Computed values

* Ca2 H6 Li1 Pd1 in P4/mmm: r²SCAN enthalpy of formation -0.53 eV per atom
* titanyl sulfate (TiO(SO4)) in P212121: r2SCAN+rVV10 enthalpy of formation -2.26 eV per atom [experiment: TiO(SO4) (phase not stated): formation enthalpy = -2.4238 eV/atom (298 K)]